We ran DFT-r2SCAN on orthorhombic Zn10ScLa in Pmmm and found that its modulus of rigidity (G) is 48.5 GPa, its Young's modulus E is 123 GPa, its ν is 0.27, its mass per unit volume is 6.93 g/cm3, its B is 87.8 GPa and its universal elastic anisotropy (AU) is 0.40. When Sr2MnSn2O8 in C2/m is calculated with r²SCAN+U, the modulus of rigidity (G) is 49.7 GPa, the Young's modulus E is 131 GPa, the ν is 0.31, the mass per unit volume is 5.44 g/cm3, the B is 114 GPa and the universal elastic anisotropy (AU) is 0.71. We ran DFT-r2SCAN on SrMgAgSn2 in I-4m2 and found that its modulus of rigidity (G) is 26.4 GPa, its Young's modulus E is 67.2 GPa, its ν is 0.27, its mass per unit volume is 5.72 g/cm3, its B is 48.8 GPa and its universal elastic anisotropy (AU) is 0.13. We ran r²SCAN+rVV10 on rhombohedral SrBaS2 in R-3m and found that its modulus of rigidity (G) is 30.4 GPa, its Young's modulus E is 75.8 GPa, its ν is 0.25, its mass per unit volume is 4.02 g/cm3, its B is 50.0 GPa and its universal elastic anisotropy (AU) is 0.77. We ran DFT-r2SCAN on cubic Cr4FeCuSe4S4 in F-43m and found that its modulus of rigidity (G) is 39.2 GPa, its Young's modulus E is 101 GPa, its ν is 0.30, its mass per unit volume is 4.83 g/cm3, its B is 82.7 GPa and its universal elastic anisotropy (AU) is 0.10. When cubic LaNaCs2Br6 is calculated with r²SCAN+rVV10, the modulus of rigidity (G) is 10.0 GPa, the Young's modulus E is 25.6 GPa, the ν is 0.28, the mass per unit volume is 4.00 g/cm3, the B is 19.3 GPa and the universal elastic anisotropy (AU) is 0.94. When LaNaCs2Br6 (elpasolite) is measured, the density is 3.9 g/cm³ (approximate value, Ce-doped). When KNaCuSi4O10 in P-1 is calculated with DFT-r2SCAN, the modulus of rigidity (G) is 30.4 GPa, the Young's modulus E is 75.6 GPa, the ν is 0.24, the mass per unit volume is 2.90 g/cm3, the B is 35.9 GPa and the universal elastic anisotropy (AU) is 2.6. In experiments on it, the density is 2.75 g/cm³ (litidionite, triclinic). When hexagonal Hg3AsS4Br in P63mc is calculated with DFT-r2SCAN, the modulus of rigidity (G) is 13.6 GPa, the Young's modulus E is 34.9 GPa, the ν is 0.28, the mass per unit volume is 6.26 g/cm3, the B is 20.8 GPa and the universal elastic anisotropy (AU) is 1.8. We ran r²SCAN+rVV10 on orthorhombic YBa2GeS5 in Cmc21 and found that its modulus of rigidity (G) is 25.1 GPa, its Young's modulus E is 63.6 GPa, its ν is 0.27, its mass per unit volume is 4.18 g/cm3, its B is 43.1 GPa and its universal elastic anisotropy (AU) is 0.88. We ran DFT-r2SCAN on orthorhombic AlAgZr in Cmcm and found that its modulus of rigidity (G) is 50.3 GPa, its Young's modulus E is 131 GPa, its ν is 0.30, its mass per unit volume is 6.79 g/cm3, its B is 111 GPa and its universal elastic anisotropy (AU) is 1.6. When tetragonal Pt3LaB in P4mm is calculated with DFT-r2SCAN, the modulus of rigidity (G) is 63.3 GPa, the Young's modulus E is 170 GPa, the ν is 0.34, the mass per unit volume is 14.6 g/cm3, the B is 176 GPa and the universal elastic anisotropy (AU) is 0.36. We ran DFT-r2SCAN on tetragonal CeB4 in P4/mbm and found that its modulus of rigidity (G) is 176 GPa, its Young's modulus E is 398 GPa, its ν is 0.13, its mass per unit volume is 5.80 g/cm3, its B is 180 GPa and its universal elastic anisotropy (AU) is 0.09. In experiments on it, the density is 5.74 g/cm³ (tetragonal, pycnometry).